We ran PBE+U on Gd2ReC2 (Pnma, #62) and found that its formation energy is -0.32 eV/atom.
When Li4NH (I41/a, #88) is calculated with PET-MAD-S 1.6 (machine-learned potential), the formation energy is -0.46 eV/atom.
We ran PBE on NiSi (Pmmn, #59) and found that its formation energy is -0.45 eV/atom. When NiSi (Pnma) is measured, the formation enthalpy is -20.5 kcal/mol, or -0.444 eV/atom (298 K).
We ran PET-MAD-S 1.6 (machine-learned potential) on Zn5SSe2Te2 (R3m, #160) and found that its formation energy is -0.75 eV/atom.
When Ge2Mo3C3Sn2 (P3m1, #156) is calculated with rev-vdW-DF2, the formation energy is 0.47 eV/atom.
We ran PET-MAD-S 1.6+D3(BJ) (machine-learned potential) on MgScTe2I (I-4m2, #119) and found that its formation energy is -1.10 eV/atom.
When BaSrZr2O6 (P4/mmm, #123) is calculated with r2SCAN (remark: doubtful: it includes the strain energy of another functional's geometry), the formation energy is -3.61 eV/atom.
When TaNi3Cu3Ga (Pmmm, #47) is calculated with MACE-MPA-0 (machine-learned potential), the formation energy is -0.10 eV/atom.
We ran LDA on SrFCl (P4/nmm, #129) and found that its formation energy is -3.54 eV/atom.
When Mg2CdSnS4 (Pmm2, #25) is calculated with rev-vdW-DF2, the formation energy is -0.73 eV/atom.
When ordered Cd0.2Zn0.8Se (R3m, #160) is calculated with PBEsol, the formation energy is -0.63 eV/atom.
We ran PBE on ordered Ge0.25Si0.75O2 (P321, #150) (P321 configuration, 12% heteroatomic pairs) and found that its formation energy is -2.50 eV/atom.
We ran PBE on Al5P3As2 (R3m) and found that its formation energy is -0.58 eV/atom.
We ran revPBE on LuTaS4 (P-4m2, #115) and found that its formation energy is -0.99 eV/atom.
We ran LDA on MgZnGa4O8 (F-43m, #216) (remark: doubtful: it includes the strain energy of another functional's geometry) and found that its formation energy is -2.41 eV/atom.
When KBiTi2O6 (C2/m, #12) is calculated with r2SCAN+D3(BJ), the formation energy is -2.60 eV/atom.
We ran PBEsol on Sr2ZnMoO6 (I4/m) and found that its formation energy is -2.47 eV/atom.
We ran SevenNet-0+D3(BJ) (machine-learned potential) on ScCu3Al2O6 (C2/m, #12) and found that its formation energy is -2.20 eV/atom.
We ran r2SCAN on ZnSnPBi (Pmm2) and found that its formation energy is -0.01 eV/atom.
We ran revPBE on CdSn3O4 (Pm-3m, #221) and found that its formation energy is -0.88 eV/atom.
We ran r2SCAN on ordered Mg0.75Zn0.25O (Pmm2, #25) (remark: doubtful: it includes the strain energy of another functional's geometry) and found that its formation energy is -2.64 eV/atom.
We ran BLYP on Pt3Zn3Sn2 (Pm, #6) (remark: doubtful: it relaxed to a cell whose proportions differ from the given one's by over 8%) and found that its formation energy is -0.35 eV/atom.
We ran PBE on Ba2SrSn3O9 (P-3m1, #164) and found that its formation energy is -2.17 eV/atom.
When Ge4S2SeTe (Pm) is calculated with r2SCAN (remark: doubtful: it includes the strain energy of another functional's geometry), the formation energy is -0.14 eV/atom.
We ran PBE on Sn2FeNbO6 (P4/mmm, #123) (remark: not the ground state) and found that its formation energy is -1.62 eV/atom.
When Ti3VCN3 (Amm2, #38) is calculated with PBEsol (remark: doubtful: it includes the strain energy of another functional's geometry), the formation energy is -1.51 eV/atom.
We ran PBEsol on TiTaCSi (R3m, #160) and found that its formation energy is -0.64 eV/atom.
We ran r2SCAN on ordered Si0.125Ge0.875 (P-43m, #215) and found that its formation energy is 0.01 eV/atom.
When WMoP2Br2 (P-6m2, #187) is calculated with SevenNet-l3i5 (machine-learned potential) (remark: doubtful: it includes the strain energy of another functional's geometry), the formation energy is 0.03 eV/atom.
When L10 NiCu (P4/mmm, #123) is calculated with r2SCAN (remark: doubtful: it includes the strain energy of another functional's geometry), the formation energy is 0.08 eV/atom.
We ran LDA on SnPb3Se2Te2 (C2/m) (remark: doubtful: it includes the strain energy of another functional's geometry) and found that its formation energy is -0.39 eV/atom.
We ran BLYP+D3(BJ) on Ga7P3Sb4 (R3m) and found that its formation energy is -0.19 eV/atom.